First-principles data

the sulfur–gallium complex in a silicon layer of thickness 8 µm and dopant density 3×10¹⁴ cm⁻³ was studied in VASP (PBE, one k-point), where its energy of the first level with respect to the valence band maximum (VBM) equals 0.685 eV, its depth of the last level below the conduction band edge equals 0.469 eV and its log₁₀ of the current density under dark conditions equals -16.3 A/cm².
Within VASP (PBE, full mesh), Te in 7 µm of silicon, doped to 3e15 cm⁻³ is found to have an energy of the first level with respect to the valence band maximum (VBM) of 0.518 eV, a depth of the last level below the conduction band edge of 0.352 eV and a log₁₀ of the current density under dark conditions of -17.0 A/cm².